{"compound": "YHfCo2 intermetallic", "space_group": "P4/mmm", "method": "r2SCAN", "Hf–Co nearest-neighbor distance [Å]": 2.72, "Y–Co nearest-neighbor distance [Å]": 2.95}
{"compound": "MoCs2O2S2", "space_group": "C2/c", "method": "r2SCAN+rVV10", "Mo–O nearest-neighbor distance [Å]": 1.75, "Mo–S nearest-neighbor distance [Å]": 2.22, "Cs–O nearest-neighbor distance [Å]": 3.00}
{"compound": "Cd2KP3O10", "space_group": "P2_1/m", "method": "r2SCAN", "P–O nearest-neighbor distance [Å]": 1.50, "Cd–O nearest-neighbor distance [Å]": 2.21, "K–O nearest-neighbor distance [Å]": 2.73}
{"compound": "ordered VW0.25Mo0.75", "space_group": "Pmmm", "method": "r2SCAN", "V–Mo nearest-neighbor distance [Å]": 2.64, "V–W nearest-neighbor distance [Å]": 2.65}